First-principles data

formula & symmetry & method & remark & ΔH$_f$ [eV per atom] & observed \\
\hline
Ba$_2$RhPdSn$_4$ & Amm2 & PET-OMat-S (machine-learned potential) & - & -0.66 & - \\
AlCo$_5$Ni$_4$ & P3m1 & DFT (PBEsol) & - & -0.03 & - \\
Sc$_2$CrAg & P4/mmm & SevenNet-0 (machine-learned potential) & - & -0.12 & - \\
As$_3$S$_3$O$_2$ & I4/mmm & r2SCAN+D3(BJ) & - & -0.37 & - \\
MgYAg$_2$ & P4/mmm & r2SCAN+SOC & doubtful: it includes the strain energy of another functional's geometry & -0.25 & - \\
tantalum(IV) sulfide & Pa$\bar{3}$ & TM & doubtful: it includes the strain energy of another functional's geometry & -0.67 & TaS2 (hexagonal): formation enthalpy -354 kJ/mol (298 K) \\
BaIn & Cmcm & rMS-RPBEl & doubtful: it includes the strain energy of another functional's geometry & -0.42 & - \\
Y4Sc3 & I4/mmm & DFT (PBEsol) & - & 0.06 & - \\